Simulation summary

orthorhombic hafnium oxide (Pca21, no. 29), nearest-neighbor La_Hf–F_O pair by DFT-HSE06 (remark: the host may rearrange around F_O–La_Hf(+2)) → spin magnetic moment in the +2 charge state 2 μB